First-principles data

| compound | symmetry | case | functional | result |
|---|---|---|---|---|
| intermetallic AgCu | P21/m | +0.75% strain applied along the [001] axis | DFT (PBEsol) | density of states within about 0.2 eV of the Fermi energy 0.307 states/eV per atom; total energy per atom referenced to zero strain 0.184 meV per atom; uniaxial stress σ (positive in tension) 0.778 GPa |
| CoPd | Pnma | - | r2SCAN meta-GGA | density 10.47 g/cc; mean nearest-neighbour distance 2.566 Å; unit-cell parameter a 4.565 Å; lattice constant b 4.282 Å; lattice parameter c 5.365 Å; average of the 12 shortest interatomic distances from the Pd site 2.652 Å |